crystal	case	method	remark	final-state (screening) part of the Hf 4f shift (relative to the same atom without the defect) [eV]
m-phase HfO₂(001) on an amorphous SiO₂ layer	Hf atom (bonded to 4 O at 1.95 to 2.24 Å and 1 Hf at 3.16 Å; 1.7 Å from the defect's centre; 1.0 Å into the monoclinic HfO2 from the interface) at an O vacancy (charge -1; spin moment 1 μB; 0.8 Å into the monoclinic HfO2 from the interface) in a stack	PBEsol ΔSCF on HSE06 geometries	atoms' shifts narrowly missed their lab check; one small model of the interface; includes a move of the unpaired electrons, which photoemission may not show; the frozen core made Hf's shifts 21% too large in test molecules	-0.74